Computed values

We ran AM05 on Ga3AlAsSb2P in Pm and found that its energy of mixing from Ga3AlAsSb3 and Ga3AlAsP3 in the Pmm2 structure is 17.33 meV/atom.